First-principles data

C6H14ClNO6 (P21)
functional: r2SCAN+rVV10 shifted to the HSE06 gap
direct absorption onset at α = 1 μm⁻¹: 7.30 eV
calculated absorption onset energy minus bandgap: 0.08 eV
direct absorption onset at α = 10 μm⁻¹: 8.21 eV
direct-transition absorption coefficient α(589 nm): 0.00 per μm
ideal PCE at 0.5 μm absorber thickness (direct transitions only): 0.0 %

Sb2(SO4)3 (R-3c)
functional: r2SCAN shifted to the HSE06 gap
direct absorption onset at α = 1 μm⁻¹: 5.14 eV
calculated absorption onset energy minus bandgap: 0.07 eV
direct absorption onset at α = 10 μm⁻¹: 5.41 eV
direct-transition absorption coefficient α(589 nm): 0.00 per μm
ideal PCE at 0.5 μm absorber thickness (direct transitions only): 0.0 %

C<sub>14</sub>H<sub>20</sub>O<sub>3</sub> (P-1)
functional: r2SCAN+rVV10 shifted to the HSE06 gap
direct absorption onset at α = 1 μm⁻¹: 5.18 eV
calculated absorption onset energy minus bandgap: 0.05 eV
direct absorption onset at α = 10 μm⁻¹: 6.10 eV
direct-transition absorption coefficient α(589 nm): 0.00 per μm
ideal PCE at 0.5 μm absorber thickness (direct transitions only): 0.0 %

CrPaGe<sub>2</sub>O<sub>8</sub> (I-4m2)
functional: r2SCAN+U shifted to the HSE06 gap
direct absorption onset at α = 1 μm⁻¹: 3.14 eV
calculated absorption onset energy minus bandgap: 0.05 eV
direct absorption onset at α = 10 μm⁻¹: 3.22 eV
direct-transition absorption coefficient α(589 nm): 0.00 per μm
ideal PCE at 0.5 μm absorber thickness (direct transitions only): 3.0 %

Mn<sub>2</sub>ZrF<sub>8</sub> (C2/m)
functional: r2SCAN+U shifted to the HSE06 gap
direct absorption onset at α = 1 μm⁻¹: 5.64 eV
calculated absorption onset energy minus bandgap: 0.08 eV
direct absorption onset at α = 10 μm⁻¹: 7.04 eV
direct-transition absorption coefficient α(589 nm): 0.00 per μm
ideal PCE at 0.5 μm absorber thickness (direct transitions only): 0.0 %

C11H15N5O3S (P21)
functional: r2SCAN+rVV10 shifted to the HSE06 gap
direct absorption onset at α = 1 μm⁻¹: 4.17 eV
calculated absorption onset energy minus bandgap: 0.03 eV
direct absorption onset at α = 10 μm⁻¹: 4.19 eV
direct-transition absorption coefficient α(589 nm): 0.00 per μm
ideal PCE at 0.5 μm absorber thickness (direct transitions only): 0.0 %

C<sub>17</sub>H<sub>13</sub>F<sub>4</sub>NOS (P-1)
functional: r2SCAN+rVV10 shifted to the HSE06 gap
direct absorption onset at α = 1 μm⁻¹: 3.91 eV
calculated absorption onset energy minus bandgap: 0.08 eV
direct absorption onset at α = 10 μm⁻¹: 4.07 eV
direct-transition absorption coefficient α(589 nm): 0.00 per μm
ideal PCE at 0.5 μm absorber thickness (direct transitions only): 0.1 %

Cs<sub>2</sub>BeGeO<sub>4</sub> (Fddd)
functional: r2SCAN shifted to the HSE06 gap
direct absorption onset at α = 1 μm⁻¹: 6.04 eV
calculated absorption onset energy minus bandgap: 0.47 eV
direct absorption onset at α = 10 μm⁻¹: 6.77 eV
direct-transition absorption coefficient α(589 nm): 0.00 per μm
ideal PCE at 0.5 μm absorber thickness (direct transitions only): 0.0 %

C<sub>8</sub>H<sub>7</sub>KO<sub>2</sub>Se (P2<sub>1</sub>/c)
functional: r2SCAN+rVV10 shifted to the HSE06 gap
direct absorption onset at α = 1 μm⁻¹: 3.95 eV
calculated absorption onset energy minus bandgap: 0.08 eV
direct absorption onset at α = 10 μm⁻¹: 4.33 eV
direct-transition absorption coefficient α(589 nm): 0.00 per μm
ideal PCE at 0.5 μm absorber thickness (direct transitions only): 0.1 %

C10H8BiCl3N2 (P-1)
functional: r2SCAN+rVV10 shifted to the HSE06 gap
direct absorption onset at α = 1 μm⁻¹: 3.68 eV
calculated absorption onset energy minus bandgap: 0.22 eV
direct absorption onset at α = 10 μm⁻¹: 4.33 eV
direct-transition absorption coefficient α(589 nm): 0.00 per μm
ideal PCE at 0.5 μm absorber thickness (direct transitions only): 0.6 %

C<sub>24</sub>H<sub>30</sub>CdN<sub>4</sub>O<sub>10</sub>S<sub>2</sub> (C2)
functional: r2SCAN+rVV10 shifted to the HSE06 gap
direct absorption onset at α = 1 μm⁻¹: 5.15 eV
calculated absorption onset energy minus bandgap: 0.01 eV
direct absorption onset at α = 10 μm⁻¹: 5.16 eV
direct-transition absorption coefficient α(589 nm): 0.00 per μm
ideal PCE at 0.5 μm absorber thickness (direct transitions only): 0.0 %

LaLuO<sub>3</sub> (R-3c)
functional: r2SCAN shifted to the HSE06 gap
direct absorption onset at α = 1 μm⁻¹: 5.89 eV
calculated absorption onset energy minus bandgap: 0.24 eV
direct absorption onset at α = 10 μm⁻¹: 6.09 eV
direct-transition absorption coefficient α(589 nm): 0.00 per μm
ideal PCE at 0.5 μm absorber thickness (direct transitions only): 0.0 %

CsRb<sub>3</sub>K<sub>2</sub>I<sub>6</sub> (C2/m)
functional: r2SCAN shifted to the HSE06 gap + SOC
direct absorption onset at α = 1 μm⁻¹: 4.70 eV
calculated absorption onset energy minus bandgap: 0.08 eV
direct absorption onset at α = 10 μm⁻¹: 5.52 eV
direct-transition absorption coefficient α(589 nm): 0.00 per μm
ideal PCE at 0.5 μm absorber thickness (direct transitions only): 0.0 %

C<sub>22</sub>H<sub>27</sub>CoO<sub>6</sub>Ti (P1)
functional: r2SCAN+rVV10 shifted to the HSE06 gap
direct absorption onset at α = 1 μm⁻¹: 4.13 eV
calculated absorption onset energy minus bandgap: 0.93 eV
direct absorption onset at α = 10 μm⁻¹: 4.45 eV
direct-transition absorption coefficient α(589 nm): 0.00 per μm
ideal PCE at 0.5 μm absorber thickness (direct transitions only): 0.7 %

C<sub>15</sub>H<sub>20</sub>Cl<sub>2</sub>SiZr (P-1)
functional: r2SCAN+rVV10 shifted to the HSE06 gap
direct absorption onset at α = 1 μm⁻¹: 3.89 eV
calculated absorption onset energy minus bandgap: 0.05 eV
direct absorption onset at α = 10 μm⁻¹: 3.89 eV
direct-transition absorption coefficient α(589 nm): 0.00 per μm
ideal PCE at 0.5 μm absorber thickness (direct transitions only): 0.1 %

CsNaMoO<sub>4</sub>·2H<sub>2</sub>O (P2<sub>1</sub>2<sub>1</sub>2<sub>1</sub>)
functional: r2SCAN shifted to the HSE06 gap
direct absorption onset at α = 1 μm⁻¹: 6.25 eV
calculated absorption onset energy minus bandgap: 0.04 eV
direct absorption onset at α = 10 μm⁻¹: 6.29 eV
direct-transition absorption coefficient α(589 nm): 0.00 per μm
ideal PCE at 0.5 μm absorber thickness (direct transitions only): 0.0 %

C14H16N2NiO6 (P21/c)
functional: r2SCAN+rVV10 shifted to the HSE06 gap
direct absorption onset at α = 1 μm⁻¹: 4.76 eV
calculated absorption onset energy minus bandgap: 0.60 eV
direct absorption onset at α = 10 μm⁻¹: 5.39 eV
direct-transition absorption coefficient α(589 nm): 0.00 per μm
ideal PCE at 0.5 μm absorber thickness (direct transitions only): 0.0 %

LuCl<sub>3</sub> (R-3)
functional: r2SCAN+rVV10 shifted to the HSE06 gap
direct absorption onset at α = 1 μm⁻¹: 6.59 eV
calculated absorption onset energy minus bandgap: 0.30 eV
direct absorption onset at α = 10 μm⁻¹: 6.79 eV
direct-transition absorption coefficient α(589 nm): 0.00 per μm
ideal PCE at 0.5 μm absorber thickness (direct transitions only): 0.0 %

MnZrF<sub>6</sub>·5H<sub>2</sub>O (C2)
functional: r2SCAN+U+rVV10 shifted to the HSE06 gap
direct absorption onset at α = 1 μm⁻¹: 6.62 eV
calculated absorption onset energy minus bandgap: 0.89 eV
direct absorption onset at α = 10 μm⁻¹: 8.80 eV
direct-transition absorption coefficient α(589 nm): 0.00 per μm
ideal PCE at 0.5 μm absorber thickness (direct transitions only): 0.0 %

Ba<sub>5</sub>Mn<sub>3</sub>O<sub>12</sub>F (P6<sub>3</sub>/m)
functional: r2SCAN+U shifted to the HSE06 gap
direct absorption onset at α = 1 μm⁻¹: 3.65 eV
calculated absorption onset energy minus bandgap: 0.01 eV
direct absorption onset at α = 10 μm⁻¹: 3.86 eV
direct-transition absorption coefficient α(589 nm): 0.00 per μm
ideal PCE at 0.5 μm absorber thickness (direct transitions only): 0.7 %

K3GaSe3 (C2/m)
functional: r2SCAN+rVV10 shifted to the HSE06 gap
direct absorption onset at α = 1 μm⁻¹: 3.45 eV
calculated absorption onset energy minus bandgap: 0.28 eV
direct absorption onset at α = 10 μm⁻¹: 3.90 eV
direct-transition absorption coefficient α(589 nm): 0.00 per μm
ideal PCE at 0.5 μm absorber thickness (direct transitions only): 1.4 %

AgAlGeS<sub>4</sub> (I-4)
functional: r2SCAN shifted to the HSE06 gap
direct absorption onset at α = 1 μm⁻¹: 3.61 eV
calculated absorption onset energy minus bandgap: 0.25 eV
direct absorption onset at α = 10 μm⁻¹: 3.97 eV
direct-transition absorption coefficient α(589 nm): 0.00 per μm
ideal PCE at 0.5 μm absorber thickness (direct transitions only): 0.8 %

Bi<sub>2</sub>CdF<sub>12</sub> (P-1)
functional: r2SCAN+rVV10 shifted to the HSE06 gap
direct absorption onset at α = 1 μm⁻¹: 4.59 eV
calculated absorption onset energy minus bandgap: 0.10 eV
direct absorption onset at α = 10 μm⁻¹: 5.03 eV
direct-transition absorption coefficient α(589 nm): 0.00 per μm
ideal PCE at 0.5 μm absorber thickness (direct transitions only): 0.0 %

PbTiO3 (P2/c)
functional: r2SCAN shifted to the HSE06 gap
direct absorption onset at α = 1 μm⁻¹: 4.11 eV
calculated absorption onset energy minus bandgap: 0.21 eV
direct absorption onset at α = 10 μm⁻¹: 5.11 eV
direct-transition absorption coefficient α(589 nm): 0.00 per μm
ideal PCE at 0.5 μm absorber thickness (direct transitions only): 0.0 %